First-principles data

The reaction Sn (adatom) + Al (top layer) → Sn (top layer) + Al (adatom) (incorporation of an adatom) on clean AlAs(110) (1.36 nm² cell) was studied in r2SCAN+rVV10 (remark: charges from the smooth valence density), where its Bader charge of the Sn atom (as an adatom) equals 0.00 e and its Bader charge of the Sn atom (in the top layer) equals 0.67 e.